Q: What does a mean-field microkinetic model on optB88-vdW//rev-vdW-DF2 (worse than guessing on published processes) give for the Ir(acac)(CO)$_2$/O$_3$/H$_2$ thermal ALD process for Ir on Ir(100) (doses: 10 Pa for 2 s then 100 Pa for 10 s then 100 Pa for 10 s, with 5 s purges, acac: acetylacetonate) (remark: this model missed its lab check; the model has no sink for the precursor's carbon, so any that stays limits growth; self-limited growth)?
A: The net growth per cycle (GPC) of Ir at 100 °C is 1.7 atoms/nm², the net growth per cycle (GPC) of Ir at 200 °C is 2.7 atoms/nm² and the net growth per cycle (GPC) of Ir at 300 °C is 2.6 atoms/nm².